formula & symmetry & system & functional & remark & result & lab value \\
\hline
TiFe2Al & Fm-3m & - & DFT-PBEsol & - & net spin moment 0.2 μ_B/atom & TiFe2Al (phase not stated): saturation moment per atom = 0.0275 μB (4.2 K) \\
rhombohedral AcOH(10-10) slab & R-3m & 7.2 Å slab & DFT-r2SCAN & doubtful: it includes the strain energy of another functional's geometry & surface energy σ 1.1 J m⁻² & - \\
β-As2Te3 & R-3m & sheet, 1 layer & rVV10 & - & energy of cleavage 0.5 J m⁻² & - \\
trigonal Pt-Ni-Cu-Al compound PtNi3Cu2Al4 & P3m1 & Ga dopant on an Al site (next to 3 Al, 2 Ni and 3 Pt), 1/16 substitution & DFT-r2SCAN & - & cell parameter a 4.012 Å; c lattice constant 9.827 Å; mean dopant-site bond length (CN = 8) 2.608 Å; volumetric strain based on volume per atom -0.002 % & - \\
hexagonal RaPdO3 (radium palladium oxide) & P63mc & Cu dopant on a Pd site, 1/6 substitution & PBEsol+U & doubtful: the moment doesn't fit the electron count, so bands are partly filled on this k-mesh & total magnetic moment per cell 1.652 μB; highest spin magnetic moment among all atomic sites 0.840 μB & - \\
cubic Mo-Mn-Fe-Ga compound MoMnFeGa & F-43m & - & MACE-MPA-0 (machine-learned potential) & - & bulk modulus K 197 GPa & - \\
monoclinic PdNb2S2Se4 & C2/m & - & DFT-HSE06 & doubtful: it includes the strain energy of another functional's geometry & formation energy from the elements -0.9 eV atom⁻¹ & - \\
hexagonal CaHf3N4 (calcium hafnium nitride) & P63/mmc & Zr dopant on a Hf site (site 1 of 2), with 5.56% zirconium & DFT-HSE06 & - & average DOS within approximately ±0.4 eV of the Fermi level 0.194 states/eV per atom & - \\